At the r2SCAN+D3(BJ) level, SnTa2Te6 [P-1] shows a unit cell dimension a of 3.760 Å, a lattice constant b of 8.127 Å, a lattice parameter c of 9.078 Å, a crystal density of 7.907 g/cm3, an average nearest-neighbor distance of 2.817 Å and an avg. distance from Sn to its 6 NNs of 2.939 Å.
According to hybrid DFT (HSE06), an arsenic-on-tellurium substitution (site 2 of 2) in Ba4SeTe3 [Pmmm] (site fraction 1/12) has a unit cell dimension a of 4.862 Å, a lattice constant b of 6.948 Å, a lattice parameter c of 9.857 Å, a doped-site bond distance d_avg, averaged over the 6 nearest neighbours of 3.416 Å and an atomic volume change ΔΩ/Ω0 of -0.738 %.